DFT results

1. InGaPAs (P1), Te substituting for As (site 3 of 3), 1 in 6: DFT (PBEsol) lattice parameter a 4.148 angstrom, unit-cell edge length b 6.758 angstrom, cell length c 10.75 angstrom, doped-site bond distance d_avg, averaged over the 4 nearest neighbours 2.776 angstrom, relative variation of the volume per atom 2.613 %
2. ordered Hf0.5Zr0.5C (R-3m), Mo_Hf, 1/7 substitution: DFT (PBE) lattice parameter a 3.290 angstrom, cell length c 16.13 angstrom, doped-site bond distance d_avg, averaged over the 6 nearest neighbours 2.263 angstrom, relative variation of the volume per atom -1.528 %